| crystal | case | theory | remark | ΔEel(separated reactants → product complex) [kJ/mol] |
|---|---|---|---|---|
| Si-Ge bond breaking by HF₂⁻(aq) in SiGe modeled as a Si(OH)₂F-GeH₃ cluster | 3 additional explicit water molecules, 1 M etchant, associative mechanism | ωB97M-V/SMD//B3LYP-D4 | this method missed its lab check | -181.0 |